| compound | symmetry | case | method | result |
|---|---|---|---|---|
| Cu2TcI6 | R-3 | (01-12) surface | r²SCAN | surface energy γ 0.1 J/m² |
| CuGaSnSe<sub>4</sub> | No. 82 | - | r²SCAN+rVV10 | shear elastic modulus 24 GPa; elastic modulus 61 GPa |
| lithium aluminum selenide | I-42d, tetragonal | - | r²SCAN | mass density 3.43 g/cc; E<sub>hull</sub> (compound itself excluded from the hull) -101 meV atom⁻¹; atomization energy per atom 3.82 eV/atom |
| CaTaN<sub>2</sub>(10-14) slab | No. 166 | - | r²SCAN | E<sub>vac</sub> − E<sub>F</sub> 1.9 eV |